According to r2SCAN+rVV10, the band of the Ge-H stretch of GeH2 bonded to two Si (the higher in wavenumber of 2 such; one mode per cell) at the reacting site before the step Cl* + H* → HCl(g) (with one atom from each of two neighbouring top atoms that aren't dimerised (SiH-Cl and GeH-H); each site atom also has an outer H) on Si(001)-(2×1) slab with the remaining surface sites passivated by hydrogen (computational cell 2.4 nm² in area) (remark: not checked against measurements; this method's intensities are noisy on Si and Ge, and weak ones by twofold or more) has an IR intensity per cell from the dynamic dipole normal to the surface of 5.9 km/mol. At the PBEsol level, the band of the skeletal bend at C bonded to Mo and O (mixed with the skeletal bend at Mo bonded to five C and O; the 2nd highest in wavenumber of 3 such; one mode per cell) at the reacting site after the step Mo(CO)6 → Mo(CO)5* + CO on hydroxylated monoclinic HfO$_{2}$($\bar{1}$11) slab carrying 2.3 bridging and 2.3 terminal OH groups per square nanometer (computational cell 1.3 nm² in area) (remark: not checked against measurements; the product may have lower forms) shows an IR intensity per cell from the dynamic dipole normal to the surface of 0.7 km/mol. At the rev-vdW-DF2 level, the band of the Si-C stretch of CH3 bonded to Si (mixed with the motion of the slab's own bonds; 8 modes per cell) on α-cristobalite SiO2(101) with 4.9 Si-CH3 per nm² (computational cell 1.6 nm² in area) (remark: not checked against measurements; less sure, as it couples to atoms that were held) shows an IR intensity per cell from the dynamic dipole normal to the surface of 170 km/mol. According to PBEsol, the band of the skeletal bend at C bonded to Mo and O (mixed with the skeletal bend at Mo bonded to five C and N; the higher in wavenumber of 2 such; 2 modes per cell) at the reacting site after the step Mo(CO)6 → Mo(CO)5* + CO on β-Si$_{3}$N$_{4}$(0001) with 6.0 NH$_{2}$/nm² and 6.0 NH/nm² (computational cell 1.5 nm² in area) (remark: not checked against measurements; the product may have lower forms) has an IR intensity per cell from the dynamic dipole normal to the surface of 0.1 km/mol. According to r2SCAN+rVV10, the band of the rock of CH3 bonded to C (the higher in wavenumber of 2 such; 3 modes per cell) at the reacting site after the step O-H* + Hf(MeCp)2Me(OMe) → O-Hf(MeCp)2(OMe)* + CH4 on hydroxyl-covered (0001) face of alpha-Al$_{2}$O$_{3}$ with 15.3 bridged OH groups/nm² (computational cell 1.4 nm² in area) (remark: not checked against measurements; the product may have lower forms) has an IR intensity per cell from the dynamic dipole normal to the surface of 18 km/mol.